Computed values

DFT-PBEsol predicts that interfacial Cl in the Cu(111)/bcc-Ta(110) coincidence-lattice supercell (1 solute per 0.78 nm², 14:10 surface unit cell match, twist angle 10.2°, Ta strain 3.1% and -2.7%) (remark: the same calculation in r2SCAN missed its lab check; an idealized interface, with no sites tried inside the Ta; the conductor would break within itself first) has a ΔW_sep per solute atom (Rice-Wang), solute on the Ta fracture surface, negative for embrittlement of -3.90 eV.
RPBE gives interstitial H at the Σ7 (321)[-111] symmetric tilt grain boundary in CsCl-type RuAl (1 solute atom per 1.00 nm²) (remark: not checked against measurements) a ΔW_sep per solute atom (Rice-Wang), as-cleaved solute site, negative for embrittlement of -0.61 eV.
DFT-r2SCAN gives Re segregant at the O-terminated Mo(110)/SiO2(0001) coincidence interface (SiO2 as α-quartz) (one solute atom per 1.19 nm², with SiO2 strained -0.9% and -4.3% to fit a 17:6 surface-cell match at 4.7° rotation) (remark: this method missed its lab check; an idealized interface, with no sites tried inside the SiO2; the partner has distorted; the conductor would break within itself first; the fracture surfaces are metastable; the bare oxygen-rich face may have a lower form) a ΔW_sep per solute atom (Rice-Wang), solute on the Mo fracture surface, negative for embrittlement of 0.01 eV and a ΔW_sep per unit area, solute staying with the Mo slab on separation of 0.00 J m⁻².
DFT-r2SCAN predicts that Cl at the Σ3 (112)[1-10] symmetric tilt grain boundary in fcc Ir (one solute atom per 0.72 nm²) (remark: only its sign was checked against measurements) has a Rice-Wang embrittlement energy per solute atom, signed negative for embrittlers and positive for cohesion enhancers, solute at its lowest-energy site on either fracture surface of -5.34 eV and a Δ(2γ_int), solute at its most stable site on either fracture surface of -1.18 J m⁻².
DFT-PBEsol predicts that C at the Σ5 (310)[001] symmetric tilt grain boundary in fcc Cu (one solute atom per 0.81 nm²) (remark: only its sign in r2SCAN was checked against measurements) has a Rice-Wang embrittlement energy per solute atom, signed negative for embrittlers and positive for cohesion enhancers, solute at its lowest-energy site on either fracture surface of 0.02 eV.
DFT-r2SCAN predicts that Mn substituting for Al at the Σ3 (112)[1-10] symmetric tilt grain boundary in NiAl with the CsCl structure (1 solute atom per 0.80 nm²) (remark: not checked against measurements) has a Rice-Wang embrittlement energy per solute atom, signed negative for embrittlers and positive for cohesion enhancers, solute at its lowest-energy site on either fracture surface of 0.02 eV, a Δ(2γ_int), solute at its most stable site on either fracture surface of 0.00 J m⁻² and a segregation energy at the free surface for the solute in its preferred site on either fracture surface, zero at a substitutional site in bulk NiAl (negative = segregates) of -0.14 eV.
RPBE gives S substituting for Si at the coincidence interface of tetragonal WSi2(110) with Ta-terminated WC-type TaN(0001) (one solute atom per 0.71 nm², matched at 4:9 surface cells, rotated by 0.2°, TaN strained by 3.1% and 2.3%) (remark: the same calculation in r2SCAN missed its lab check; an idealized interface, with no sites tried inside the TaN; the conductor would break within itself first) a Rice-Wang strengthening energy per solute atom (positive = strengthening, negative = embrittling), solute remaining on the WSi2 surface of -1.79 eV.
RPBE gives Ru at the Rh Σ3 (112)[1-10] symmetric tilt GB (fcc) (1 solute atom per 0.71 nm²) (remark: only its sign in r2SCAN was checked against measurements) a Rice-Wang embrittlement energy per solute atom, signed negative for embrittlers and positive for cohesion enhancers, solute at its lowest-energy site on either fracture surface of -0.03 eV.